First-principles data

[r2SCAN+rVV10] β-Si3N4(0001) covered with NH2 (6.0 nm⁻²) and NH (6.0 nm⁻²), band of the symmetric N-H stretch of weakly hydrogen-bonded NH2 bonded to Hf and Si (the higher in wavenumber of 2 such; one mode per cell) at the reacting site before the step N-HfCl(NH2)2* + NH3 → N-Hf(NH2)3* + HCl (earlier: HfCl4 binds at N-H and loses Cl as HCl, then NH3 replaces the grafted group's Cl with NH2, releasing HCl (twice)), 1.5 nm² cell: mean length of the stretching bonds = 1.011 Å, Cartesian force constant between the bond's two atoms (along the bond) = 41.8 eV/Å², hydrogen-bond length from H to N = 2.42 Å
[r2SCAN+rVV10] α-cristobalite SiO2(101) with 4.9 single silanols per nm², band of the O-H stretch of weakly hydrogen-bonded OH bonded to Si (2 modes per cell) at the reacting site after the step O-H* + HfCl4 → O-HfCl3* + HCl, 1.6 nm² cell (remark: the product may have lower forms): mean length of the stretching bonds = 0.963 Å, Cartesian force constant between the bond's two atoms (along the bond) = 49.1 eV/Å², hydrogen-bond length from H to Cl or O = 2.54 Å
[r2SCAN+rVV10] a-InGaZnO4 (6.9 OH/nm²), band of the Al-O stretch of OH bonded to Al, Ga and In (mixed with the Ga-O stretch of O bonded to Al, Ga and In; 2 modes per cell) at the reacting site after the step O-H* + O-AlMe2* → (O)2AlMe* + CH4 (earlier: AlMe3 monomer binds at O-H and loses Me as CH4), 1.2 nm² cell (remark: one small patch, and a learned potential made the glass; the product may have lower forms): mean length of the stretching bonds = 1.828 Å
[DFT (PBEsol)] adsorbate-free Si(100) with tilted dimers in a p(2×2) arrangement, band of the antisymmetric Si-C stretch of CH3 bonded to Si (mixed with the rock of CH3 bonded to Si; 2 modes per cell) at the reacting site after the step SiMe3(NMe2) → SiMe3* + NMe2*, 1.2 nm² cell (remark: the product may have lower forms): mean length of the stretching bonds = 1.879 Å
[r2SCAN+rVV10] clean Mo(110), band of the C-C stretch of CH bonded to two C and two Mo (mixed with the bend of CH bonded to two C and three Mo; bend of CH bonded to two C and two Mo; one mode per cell) at the reacting site after the step Pt(MeCp)Me3 → Pt(MeCp)Me2* + Me*, 1.1 nm² cell (remark: other bonds also changed, which the equation doesn't show; the product may have lower forms): mean length of the stretching bonds = 1.525 Å, Cartesian force constant between the bond's two atoms (along the bond) = 13.2 eV/Å², share of the named motion in the band = 29 %
[r2SCAN+rVV10] (10-10) face of AlN whose topmost Al atoms each carry one NH2 and whose topmost N atoms each carry one H, band of the Al-N stretch of NH bonded to Al and Mo (mixed with the Mo-N stretch of NH bonded to Al and Mo; one mode per cell) at the reacting site after the step N-H* + MoO2Cl2 → N-MoO2Cl* + HCl, 0.9 nm² cell (remark: the product may have lower forms): mean length of the stretching bonds = 1.842 Å, Cartesian force constant between the bond's two atoms (along the bond) = 12.5 eV/Å², share of the named motion in the band = 37 %
[DFT (PBEsol)] bare Cu2O(111), band of the Cu-O stretch of O bonded to three Cu and Hf (mixed with the antisymmetric Hf-O stretch of O bonded to three Cu and Hf; the lower in wavenumber of 2 such; one mode per cell) at the reacting site after the step HfCl4 → HfCl3* + Cl*, 1.2 nm² cell (remark: another termination may be more stable; the product may have lower forms): mean length of the stretching bonds = 1.903 Å
[r2SCAN+rVV10] adsorbate-free Ge(100) with tilted dimers in a p(2×2) arrangement, band of the Ge-Si stretch of Si bonded to three C and Ge (mixed with the motion of the slab's own bonds; one mode per cell) at the reacting site after the step SiMe3(NMe2) → SiMe3* + NMe2*, 1.3 nm² cell (remark: the product may have lower forms): mean length of the stretching bonds = 2.393 Å, Cartesian force constant between the bond's two atoms (along the bond) = 7.9 eV/Å², share of the named motion in the band = 67 %
[r2SCAN+rVV10] bare Ir(111), band of the symmetric Mo-O stretch of O bonded to Ir and Mo (one mode per cell) at the reacting site after the step MoO2Cl2 → MoO2Cl* + Cl*, 1.0 nm² cell (remark: the product may have lower forms): mean length of the stretching bonds = 1.768 Å, Cartesian force constant between the bond's two atoms (along the bond) = 30.5 eV/Å²
[r2SCAN+rVV10] hydroxylated hexagonal La2O3(0001), with 10.0 OH per nm², band of the Hf-O stretch of OH bonded to Hf and two La (mixed with the skeletal bend at La bonded to eight O; bend of OH bonded to three La; one mode per cell) at the reacting site before the step O-H* + O-HfCl3* → (O)2HfCl2* + HCl (earlier: HfCl4 binds at O-H and loses Cl as HCl), 1.2 nm² cell (remark: one of several forms of this termination): mean length of the stretching bonds = 2.106 Å, Cartesian force constant between the bond's two atoms (along the bond) = 6.9 eV/Å², share of the named motion in the band = 29 %
[rev-vdW-DF2] hydroxylated α-Al2O3(0001) slab bearing 15.3 bridging OH per square nanometer of surface, band of the antisymmetric Hf-O stretch of O bonded to two Al and Hf (mixed with the skeletal bend at Al bonded to six O; the higher in wavenumber of 2 such; one mode per cell) at the reacting site after the step O-H* + (O)2HfCl2* → (O)3HfCl* + HCl (earlier: HfCl4 binds at O-H and loses Cl as HCl, then the grafted group loses Cl as HCl to another O-H), 1.4 nm² cell (remark: the product may have lower forms): mean length of the stretching bonds = 1.920 Å
[rev-vdW-DF2] clean Ru(0001), band of the C-H stretch of CH3 bonded to Ru and Si (the higher in wavenumber of 2 such; 2 modes per cell) at the reacting site before the step SiMe3* → SiMe2* + Me* (earlier: SiMe3(NMe2) dissociates at its bond to NMe2), 1.0 nm² cell: mean length of the stretching bonds = 1.103 Å